amorphous Ga₂O₃, Ga atom (bonded to 4 O; 2.72 Å from the defect) at an O vacancy holding two H (charge +2; as one H on metal and a hydroxyl; the missing O was bonded to 3 Ga; nearest metals Ga at 1.9 Å, Ga at 2.3 Å, Ga at 2.5 Å, Ga at 2.7 Å and Ga at 2.9 Å)
functional: r2SCAN
remark: not checked against measurements; a learned potential made the glass; without the cell's charged background, about 0.2 eV higher per unit of positive charge; with the core hole its sign may differ
initial-state ΔBE(Ga 1s) vs. the Ga mean in the defect-free film: 0.35 eV
initial-state Ga 1s core-level shift (CLS) from the same atom's binding energy in the pristine structure: 0.13 eV

Si₂Ti (Cmcm), cleavage along the (001) plane, C49 structure, axes chosen so that b > c > a
functional: r2SCAN
remark: this method missed its lab check; leaves out plastic flow and lattice trapping
minimum Griffith mode-I fracture toughness over crack-front directions: 0.99 MPa m^0.5
Griffith fracture toughness K_Ic (max. over crack front orientations): 1.01 MPa m^0.5

an As vacancy near the interface of Al2O3 on Ga-terminated GaAs(001), 1.7 Å into the GaAs from interface 1, the upper cation-terminated (001) face of GaAs against Al2O3, at a site bonded to 4 Ga
functional: r2SCAN
remark: one site in one model; the defect moves or rebonds away from this site; includes a wider rearrangement of the stack; not converged with the cell's size; the same calculation in HSE06 missed its lab check
effective correlation energy U for defect charge q = -1: 0.40 eV
effective correlation energy U for defect charge q = -2: -0.56 eV

alpha-quartz SiO2 (P3221), C on Si's site next to interstitial H, net spin 1 μB at charge 0 and 0 μB at charge -1, in a metastable form at charge -1
functional: HISS
remark: it has rearranged away from the named sites; one charge is never the lowest (negative U); such values missed their lab check
emission bandwidth at 0 K for hole capture by a center of charge -1: 0.79 eV